Simulation summary

## monoclinic indium gallium zinc oxide (InGaZnO4) [P2/m], F(O)-F(i) associate, atomically ordered alloy
HSE06 results
net spin moment (charge +2): 2 μB
net spin moment (charge +1): 1 μB
net spin moment (charge 0): 0 μB

## triclinic Bi4(P2Se6)3 [P-1], N(Se), most favourable growth environment for this defect, position 2i, (x, y, z) = (0.3, 0.19, 0.24)
r2SCAN+rVV10 with HSE06 band edges results
remark: further charges may be stable
formation energy with Fermi level in mid gap: 1.87 eV